[a calculation of the electrons' pair interaction (RPA screening on LDA's bands)] Nb2Ni5 (Ibam): screened Coulomb parameter N(EF)⟨W⟩_FS = 0.37